First-principles data

Within r2SCAN+rVV10, a surface O atom (bonded to Zn and 2 Ga, and to In of the adsorbate; 0.5 Å below the adsorbate-free surface's top heavy atom) beside the adsorbed product of the step O-In(acac)2* + H2O → O-In(OH)(acac)* + Hacac (earlier: In(acac)3 binds at O-H and loses acac as Hacac) on amorphous InGaZnO4 with a surface OH density of 6.9 nm⁻² (surface coverage 0.86 nm⁻²) (remark: one small patch, and a learned potential made the glass; the surface is metastable, as it has a lower form; the product may have lower forms) is found to have an O-Zn bond distance of 1.92 Å, a d_min(O–Ga) of 1.93 Å, a max. O-Ga bond distance of 2.12 Å and an O–In bond length to the adsorbate of 2.16 Å.
Within r2SCAN+rVV10, a surface O atom (bonded to Zn, and to Zr of the adsorbate; 0.5 Å above the adsorbate-free surface's top heavy atom) beside the adsorbed product of the step O-H* + ZrCl4 → O-ZrCl3* + HCl on hydroxylated wurtzite ZnO(0001), with 5.6 bridging OH per nm² (coverage 0.92 per nm²) (remark: the slab has an unscreened polarization field; the product may have lower forms) is found to have an O-Zn bond distance of 1.93 Å and an O–Zr bond length to the adsorbate of 1.83 Å.